| Formula | Functional | Adatom–Ag bond length (shortest) at the most stable site [Å] | Adatom z coordinate at its ground-state site, with the clean surface's topmost atom at z = 0 [Å] | Bader charge at the most stable site [e] | Absolute Hirshfeld spin moment of the adatom at its most stable site [Bohr magnetons] | E_hcp − E_fcc [eV] |
|---|---|---|---|---|---|---|
| isolated Si adatom on Ag(111) | r2SCAN+rVV10 | 2.46 | 1.75 | 0.30 | 0.00 | 0.060 |